gaseous Se(NEtMe)2, name: bis(ethylmethylamido)selenium by ωB97M-V//ωB97X-D3(BJ) -> weight of Se-centered 4p orbitals in the fragmented anion's excess-electron orbital 74 %, weight of N-centered 2p orbitals in the fragmented anion's excess-electron orbital 17 %, RMS radius of the excess-electron orbital in the fragmented anion 1.9 angstrom